{"formula": "Ag4CuPd5 intermetallic", "sg": "Amm2, #38", "xc": "DFT (r2SCAN)", "volume per atom [Å3/atom]": 16}
{"formula": "2H-WS2", "sg": "P63/mmc", "case": "Zn substituting for W, 1 in 8", "xc": "rev-vdW-DF2", "remark": "doubtful", "net spin magnetisation per cell [μB]": 0.256, "maximum atom-resolved spin moment [μB]": 0.027}
{"formula": "titanium gallium germanide Ti4GaGe7", "sg": "C2, #5", "case": "neutral Ti vacancy (V_Ti) (next to 10 Ge), supercell size: 48 atoms, reference: pure elements", "xc": "DFT (r2SCAN)", "formation energy E_f [eV]": 2.9}
{"formula": "Pb8S4Te3Se", "case": "two-dimensional structure", "xc": "DFT (LDA)", "remark": "doubtful: it includes the strain energy of another functional's geometry", "ΔE_f [eV per atom]": -0.3}
{"formula": "calcium titanate-type magnesium aluminate", "case": "Mn-for-Mg substitution (Mn_Mg), 1 out of 6", "xc": "PBE0", "computed widest DOS gap near the Fermi level E_F [eV]": 5.993, "computed energy gap between occupied and unoccupied states [eV]": 5.993, "net spin magnetisation per cell [μB]": 5, "maximum atom-resolved spin moment [μB]": 4.350}
{"formula": "Pb4GeTe5", "sg": "R-3m, #166", "case": "(11-20) surface, 6.7-Å-thick slab", "xc": "DFT (PBEsol)", "surface energy γ [J/m^2]": 0.5}
{"formula": "RhNi intermetallic", "sg": "I4_1/amd, #141", "xc": "DFT (PBEsol)", "density of electronic states g(E) within roughly 0.2 eV on either side of the Fermi level [states/eV per atom]": 1.600, "Fermi velocity averaged over the Fermi surface [10⁵ m/s]": 2.599}
{"formula": "AuCuSn3 intermetallic", "sg": "P-1, #2", "case": "neutral Au on the Cu site (Au_Cu), supercell size: 30 atoms, reference: pure elements", "xc": "DFT (r2SCAN)", "remark": "doubtful: it includes the strain energy of another functional's geometry", "formation energy E_f [eV]": -0.3}
{"formula": "In6AlP7", "sg": "R3m", "xc": "hybrid DFT (HSE06)", "computed widest DOS gap near the Fermi level E_F [eV]": 1.618, "computed energy gap between occupied and unoccupied states [eV]": 1.618}
{"formula": "eta-AuSn4", "sg": "Ccce, #68", "case": "(100) surface, 13.1-Å-thick slab", "xc": "r2SCAN+SOC", "remark": "doubtful: the k-mesh, or the interpolation on it, may be too coarse", "density of electronic states g(E) within roughly 0.2 eV on either side of the Fermi level [states/eV per atom]": 0.480}
{"formula": "ZnAlAsS", "sg": "R3m, #160", "xc": "r2SCAN+rVV10", "electron band mass [mₑ]": 0.19}
{"formula": "yttrium cobalt fluoride YCoF5", "sg": "C2/c, #15", "case": "neutral Co on the Y site (Co_Y), 28 atoms per supercell", "xc": "SOGGA", "net spin magnetisation per cell [μB]": 16, "maximum atom-resolved spin moment [μB]": 2.854}
{"formula": "Sc3PdAg2", "sg": "P4/mmm", "xc": "DFT (r2SCAN)", "density of electronic states g(E) within roughly 0.2 eV on either side of the Fermi level [states/eV per atom]": 0.718}
{"formula": "Au2Ni3Sn2", "sg": "R-3m", "case": "(10-11) surface, 11.0 Å film", "xc": "HSE12s", "computed bandgap [eV]": 0.0}
{"formula": "PtAgCu2", "sg": "P4/mmm", "case": "(110) surface, 3.9 Å film", "xc": "HISS", "remark": "doubtful", "workfunction [eV]": 5.0}
{"formula": "CrCo2 intermetallic", "sg": "Cmcm, #63", "case": "(010) surface, 12.8-Å-thick slab", "xc": "AM05", "remark": "doubtful: it includes the strain energy of another functional's geometry", "surface energy γ [J/m^2]": 3.8}